Computed values

1. α-quartz SiO2(0001), bare and siloxane-reconstructed, band of the antisymmetric C-H stretch of CH3 bonded to N (the lower in wavenumber of 2 such; 2 modes per cell) at the reacting site after the step SiMe3(NMe2) → SiMe3* + NMe2*, cell area 1.4 nm²: PBEsol (remark: the product may have lower forms) average interatomic distance in the bonds that stretch 1.108 Å